Simulation summary

At the DFT (PBEsol) level, dimanganese phosphide (P4/nmm, no. 129) (remark: not the ground state) shows a D(E) averaged from about 0.2 eV below to about 0.2 eV above E_F of 0.952 states/eV per atom, a spin polarisation of the electronic states near the Fermi level of 18.09 %, an arithmetic mean of the Voigt and Reuss shear moduli of 85.02 GPa, a modulus of elasticity (Hill average) of 220.1 GPa, a c11 of 245.5 GPa and a c12 of 187.6 GPa.

According to rVV10, 2H-NbS2 (P63/mmc) (+1% uniaxial strain along [11-20]) has a D(E) averaged from about 0.2 eV below to about 0.2 eV above E_F of 0.971 states/eV per atom, an energy relative to the unstrained structure of 0.916 meV atom⁻¹ and a σ_uniaxial (tensile > 0) of 1.409 GPa.

According to SOGGA, CsCl-type AuMg ((001) in-plane biaxial strain of +0.75%) has a D(E) averaged from about 0.2 eV below to about 0.2 eV above E_F of 0.280 states/eV per atom, a mean Fermi velocity ⟨v_F⟩ of 13.39 10⁵ m/s, an energy relative to the unstrained structure of 0.174 meV atom⁻¹ and a ⟨σ_∥⟩ (tension positive) of 0.292 GPa.

According to WC, Ti₂IrCu₅ (C222, no. 21) has a D(E) averaged from about 0.2 eV below to about 0.2 eV above E_F of 0.574 states/eV per atom.

According to r²SCAN+D3(BJ), cubic AlPt₃ has a D(E) averaged from about 0.2 eV below to about 0.2 eV above E_F of 0.637 states/eV per atom and a mean Fermi velocity ⟨v_F⟩ of 4.065 10⁵ m/s.

According to SCAN, SrMgYWO₆ (Cm, no. 8) (using the CaMgYWO₆ cell parameters) has a D(E) averaged from about 0.2 eV below to about 0.2 eV above E_F of 0.478 states/eV per atom.

According to DFT (PBEsol), Ti (P6/mmm) (+0.75% uniaxial strain along [0001]) has a D(E) averaged from about 0.2 eV below to about 0.2 eV above E_F of 0.993 states/eV per atom, a mean Fermi velocity ⟨v_F⟩ of 2.378 10⁵ m/s, an energy relative to the unstrained structure of 0.664 meV atom⁻¹ and a σ_uniaxial (tensile > 0) of 1.751 GPa.

At the r²SCAN+rVV10 level, Zr3SSe3Te2 (P3m1) shows a D(E) averaged from about 0.2 eV below to about 0.2 eV above E_F of 0.174 states/eV per atom.

At the r2SCAN meta-GGA level, VPtGa2 (P4/mmm) shows a D(E) averaged from about 0.2 eV below to about 0.2 eV above E_F of 0.615 states/eV per atom, a mean Fermi velocity ⟨v_F⟩ of 3.705 10⁵ m/s, a direction-averaged ω_p of 4.527 eV, an ω_p (basal plane) of 4.267 eV, an intraband plasma energy for polarisation parallel to the c axis of 5.006 eV and an orientationally averaged ρλ figure of merit of 10.96 10⁻¹⁶ Ω m².

At the optPBE-vdW level, W₂VC₂Si (Amm2, no. 38) shows a D(E) averaged from about 0.2 eV below to about 0.2 eV above E_F of 0.528 states/eV per atom.

According to LAK, B2 CoGa (remark: doubtful: the average over energy may be far from the value at the Fermi level itself, and can even change the other way) has a D(E) averaged from about 0.2 eV below to about 0.2 eV above E_F of 0.580 states/eV per atom and a mean Fermi velocity ⟨v_F⟩ of 2.433 10⁵ m/s.

According to rev-vdW-DF2, In2Au3As5 (R3m) has a D(E) averaged from about 0.2 eV below to about 0.2 eV above E_F of 0.558 states/eV per atom.

According to HSE06 hybrid DFT, MnFe₂Ni (P4/mmm, no. 123) (external pressure of 2.5 GPa) has a D(E) averaged from about 0.2 eV below to about 0.2 eV above E_F of 0.349 states/eV per atom, a spin polarisation of the electronic states near the Fermi level of -45.86 % and a largest single-site spin moment (m_max) of 3.994 μB.

At the PBEsol+SOC level, LaRu₂In₂B (P4/mmm, no. 123) shows a D(E) averaged from about 0.2 eV below to about 0.2 eV above E_F of 0.367 states/eV per atom.

At the DFT-LDA level, HfTaB₄ (P6/mmm, no. 191) shows a D(E) averaged from about 0.2 eV below to about 0.2 eV above E_F of 0.204 states/eV per atom.

At the r2SCAN meta-GGA level, Cu₂Si (P-62m, no. 189) shows a D(E) averaged from about 0.2 eV below to about 0.2 eV above E_F of 0.209 states/eV per atom.